Simulation summary

ClI2La (#11)
functional: r2SCAN+rVV10
compression modulus: 31 GPa

FeGdIn12Se21 (#1)
functional: r2SCAN+rVV10
compression modulus: 29 GPa

Zr6Ge2Si9P (P-1)
functional: DFT (r2SCAN)
compression modulus: 126 GPa

sodium cuprate(III) (#58)
functional: r2SCAN+U
compression modulus: 74 GPa

K2O5Th2 (#12)
functional: DFT (r2SCAN)
compression modulus: 62 GPa

Sc4Ru2ZnGa (P4/mmm)
functional: DFT (r2SCAN)
compression modulus: 120 GPa

CoCrO4Sc (#91)
functional: DFT (r2SCAN)
compression modulus: 180 GPa

CuHoO2 (#166)
functional: DFT (r2SCAN)
compression modulus: 135 GPa